compound & symmetry & system & theory & remark & E$_{form}$ [eV] \\
\hline
MoTi$_{7}$CN$_{3}$ & Cm & neutral native molybdenum interstitial ($\mathrm{Mo_{i}}$), 36-site supercell, all Δμ = 0 relative to the elemental phases & HSE06 & doubtful: it includes the strain energy of another functional's geometry & 4.0 \\
In$_{3}$CuAg$_{12}$ & P4/mmm & neutral oxygen in an interstitial position ($\mathrm{O_{i}}$), 32-site supercell, all Δμ = 0 relative to the elemental phases & r2SCAN & - & -0.5 \\
Sn$_{2}$TaS$_{4}$Se$_{2}$ & P-3m1 & neutral tantalum monovacancy ($\mathrm{V_{Ta}}$), 36-site supercell, all Δμ = 0 relative to the elemental phases & PET-OMat-S (machine-learned potential) & doubtful: it includes the strain energy of another functional's geometry & 3.4 \\
Al$_{2}$Pt$_{9}$Mg & P4/mmm & neutral platinum monovacancy ($\mathrm{V_{Pt}}$) (site 1 of 4), 48-site supercell, all Δμ = 0 relative to the elemental phases & r²SCAN+SOC & doubtful: it includes the strain energy of another functional's geometry & 1.9 \\
InGa7P2As6 & P1 & neutral Ga-on-P antisite (site 2 of 2), 32-atom cell, from the pure elements & PBEsol & doubtful & 1.9 \\
CdS & R3m & neutral hydrogen in an interstitial position ($\mathrm{H_{i}}$), 24-site supercell, μ_S at the S-rich limit & OFR2 & doubtful: it includes the strain energy of another functional's geometry & 1.9 \\
Pt$_{2}$WMg & P4/mmm & neutral magnesium monovacancy ($\mathrm{V_{Mg}}$), 32-site supercell, all Δμ = 0 relative to the elemental phases & rVV10 & doubtful: it includes the strain energy of another functional's geometry & 1.3 \\
RuYKH$_{6}$ & F-43m & neutral yttrium monovacancy ($\mathrm{V_{Y}}$), 72-site supercell, all Δμ = 0 relative to the elemental phases & HSE06 & - & 6.9 \\
AlGa$_{5}$P$_{2}$Sb$_{4}$ & P1 & neutral gallium monovacancy ($\mathrm{V_{Ga}}$) (site 2 of 3), 24-site supercell, all Δμ = 0 relative to the elemental phases & SCAN & doubtful: it includes the strain energy of another functional's geometry & 2.7 \\
YPd4Ga8 & C2/m & neutral Pd vacancy, 26-atom cell, from the pure elements & HSE06 & doubtful: it includes the strain energy of another functional's geometry & 1.7 \\
MgAu6 & P4/mmm & neutral Au vacancy (8-fold site), 28-atom cell, Mg-rich & PBEsol & - & 0.7 \\
La3Rh2PtSn3 & P31m & neutral Sn vacancy, 27-atom cell, from the pure elements & BEEF-vdW & doubtful: it includes the strain energy of another functional's geometry & 2.0 \\
Pt2Cu3Al2 & R3m & neutral Al vacancy (next to 6 Al and 6 Cu), 28-atom cell, from the pure elements & r2SCAN & - & 1.3 \\
Ti$_{2}$NiO$_{5}$ & Cmcm & neutral oxygen monovacancy ($\mathrm{V_{O}}$) (next to 2 Ni and 2 Ti), 48-site supercell, all Δμ = 0 relative to the elemental phases & PBEsol & - & 3.6 \\
Nb$_{9}$Ta$_{2}$ & C2/m & neutral niobium monovacancy ($\mathrm{V_{Nb}}$) (site 3 of 5), 33-site supercell, μ_Nb at the Nb-rich limit & SevenNet-l3i5 (machine-learned potential) & - & 2.8 \\
Ga$_{5}$RhLa & P4/mmm & neutral boron in an interstitial position ($\mathrm{B_{i}}$), 28-site supercell, all Δμ = 0 relative to the elemental phases & r2SCAN & - & 0.7 \\
AlIn$_{4}$P$_{2}$Sb$_{3}$ & P1 & neutral antimony monovacancy ($\mathrm{V_{Sb}}$) (site 3 of 3), 30-site supercell, all Δμ = 0 relative to the elemental phases & rev-vdW-DF2 & doubtful: it includes the strain energy of another functional's geometry & 1.5 \\
PbSn2S3 & P-1 & neutral Sn vacancy (site 1 of 2), 36-atom cell, from the pure elements & LDA & doubtful: it includes the strain energy of another functional's geometry & 2.3 \\
Hg$_{2}$Cd$_{2}$MgS$_{5}$ & Imm2 & neutral cadmium monovacancy ($\mathrm{V_{Cd}}$) (site 2 of 2), 30-site supercell, all Δμ = 0 relative to the elemental phases & GAM & doubtful: it includes the strain energy of another functional's geometry & 3.8 \\
Pd$_{3}$La$_{2}$MgAs$_{4}$ & P-4m2 & neutral lanthanum monovacancy ($\mathrm{V_{La}}$), 40-site supercell, all Δμ = 0 relative to the elemental phases & optB88-vdW & doubtful: it includes the strain energy of another functional's geometry & 3.4 \\
ZnEu & P4/mmm & neutral europium monovacancy ($\mathrm{V_{Eu}}$), 32-site supercell, μ_Zn at the Zn-rich limit & SevenNet-0 (machine-learned potential) & - & 0.9 \\
Zn$_{5}$HgS$_{4}$Se$_{2}$ & P1 & neutral sulfur on the selenium site ($\mathrm{S_{Se}}$) (next to 4 Zn), 24-site supercell, all Δμ = 0 relative to the elemental phases & MACE-MPA-0 (machine-learned potential) & - & -0.1 \\
AlCuSc$_{2}$ & P4/mmm & neutral scandium monovacancy ($\mathrm{V_{Sc}}$), 32-site supercell, all Δμ = 0 relative to the elemental phases & MACE-MPA-0 (machine-learned potential) & - & 1.8 \\
NiCo$_{8}$B$_{2}$Si$_{4}$ & I-42m & neutral nickel on the cobalt site ($\mathrm{Ni_{Co}}$), 30-site supercell, all Δμ = 0 relative to the elemental phases & r2SCAN & - & -0.2 \\
CuNiLa$_{2}$Si$_{4}$ & Amm2 & neutral silicon on the nickel site ($\mathrm{Si_{Ni}}$), 32-site supercell, all Δμ = 0 relative to the elemental phases & PBEsol & - & 1.4 \\
AlIn$_{2}$PSb$_{2}$ & Cm & neutral antimony monovacancy ($\mathrm{V_{Sb}}$) (site 1 of 4), 36-site supercell, all Δμ = 0 relative to the elemental phases & PBEsol & - & 1.9 \\
InGa5AlSb7 & Cm & neutral Ga vacancy (site 5 of 5), 28-atom cell, from the pure elements & r2SCAN & doubtful & 2.6 \\
TaZr$_{2}$CrC$_{4}$ & Cmmm & neutral carbon monovacancy ($\mathrm{V_{C}}$) (next to 1 Cr, 1 Ta and 4 Zr), 32-site supercell, all Δμ = 0 relative to the elemental phases & SevenNet-l3i5 (machine-learned potential) & - & 0.6 \\
Ga$_{4}$In$_{3}$AsSb$_{6}$ & Cm & neutral indium on the antimony site ($\mathrm{In_{Sb}}$) (site 1 of 6), 42-site supercell, all Δμ = 0 relative to the elemental phases & vdW-DF-cx & doubtful: it includes the strain energy of another functional's geometry & 1.3 \\
TaNb2WSe8 & Imm2 & neutral W-on-Nb antisite, 24-atom cell, from the pure elements & rVV10 & doubtful: the cell's symmetry or starting geometry may have kept it from a lower structure & 1.0 \\
NiAgCu2 & P4/mmm & neutral Cu vacancy, 32-atom cell, from the pure elements & HSE06 & doubtful: it includes the strain energy of another functional's geometry & 1.1 \\
Sc$_{5}$As$_{4}$Se & Immm & neutral oxygen in an interstitial position ($\mathrm{O_{i}}$), 30-site supercell, all Δμ = 0 relative to the elemental phases & r²SCAN+D3(BJ) & - & -2.1 \\